Compound	Symmetry	Case	Functional	Remark	Result
Li2Ca6Sc4O11 (lithium calcium scandium oxide)	No. 47	-	DFT (r2SCAN)	the magnetic order is undecided	net magnetic moment 0.08 μB per atom
ordered W0.5Mo0.5Te0.5Se1.5	No. 31	temperature: 600, bands: hse06, carriers: electrons, doping: 19	strained cells' stresses (r²SCAN+rVV10)	-	longitudinal modulus, as AMSET was given it 93 GPa
ZnCd2AsI3	No. 6	-	strained cells' levels (r²SCAN, without spin-orbit coupling)	-	electrons' deformation potential 4.0 eV
(0 0 1) NaBr2Cl surface	No. 62	-	r²SCAN+rVV10	-	surface energy 0.20 J/m²
MgKPO4	No. 4	nonmagnetic calculation	DFT (r2SCAN)	-	density 2.59 g/cm³; cohesive energy 5.19 eV/atom
MgCu2SiTe4	No. 121	-	r²SCAN+rVV10	-	theoretical band gap 1.02 eV
MgAl2SiAs4	I-4	-	G0W0 with spin-orbit coupling	-	theoretical band gap 2.07 eV
(3 0 1) intermetallic TiPdPb surface	No. 62	-	DFT-PBEsol	-	work function 4.14 eV
intermetallic HfNb2Cu	No. 131	-	derived from Eliashberg theory (on r²SCAN's linear response, with PBEsol's spin-orbit correction)	-	thermodynamic critical field at 0 K 172 mT
Hg3NiO5 (mercury nickel oxide)	No. 15	-	r²SCAN+U	-	net magnetic moment 0.00 μB per atom
MnV5Cl12 (manganese vanadium chloride)	No. 12	(0 0 1) slab	r²SCAN+U+rVV10	-	surface energy 0.11 J/m²
KLiO (potassium lithium oxide)	No. 64	-	DFT (r2SCAN)	-	volume 14.5 Å³ per atom
Y4RuGe8 (yttrium ruthenium germanide)	No. 2	-	DFT (r2SCAN)	-	bulk modulus 90 GPa
Pt3AuO6 (platinum gold oxide)	No. 65	-	DFT (r2SCAN)	-	density 12.35 g/cm³; cohesive energy 4.21 eV/atom; states at Fermi level 0.155 per eV per atom
intermetallic UNpTi	No. 187	-	DFT (r2SCAN)	-	largest atomic moment 2.04 μB; magnetisation 0.00 T; size of the spin polarisation at Fermi level 0.00 %
AlSbO4	No. 14	-	r²SCAN, quasi-harmonic to first order	-	mean linear thermal expansion at 300 K by r2SCAN 5.1 10⁻⁶/K; mean linear thermal expansion from 300 to 1000 K by r2SCAN 6.8 10⁻⁶/K; mean Grüneisen parameter at 300 K by r2SCAN 1.13; thermal pressure coefficient at 300 K by r2SCAN 3.11 MPa/K
ordered Sn0.8Ge0.2Se	No. 62	-	Meep, on r²SCAN+rVV10 with the gap of HSE06	-	wire-grid extinction ratio at 365 nm 48.0 dB; wire-grid transmittance at 365 nm 60 %
(2 1 1) WAl5GaBa4O16 surface	No. 119	-	DFT (r2SCAN)	-	surface energy 1.10 J/m²
MnCoSi4 (manganese cobalt silicide)	No. 12	(0 1 1) slab, nonmagnetic calculation	DFT (r2SCAN)	-	surface energy 1.81 J/m²
Zr2Co2SnTe (zirconium cobalt tin telluride)	No. 160	(0001) slab, nonmagnetic calculation	r²SCAN+rVV10	may be polar	surface energy 1.76 J/m²
(10-10) intermetallic CoSn surface	No. 191	-	DFT (r2SCAN)	-	work function 4.45 eV
BeZn2Te2Se	No. 36	-	r²SCAN+rVV10	-	bulk modulus 60 GPa
WInYBaO6	No. 160	-	DFT (r2SCAN)	-	volume 14.7 Å³ per atom
TiMo2	P-3m1	-	revTPSS	-	net magnetic moment 0.00 μB per atom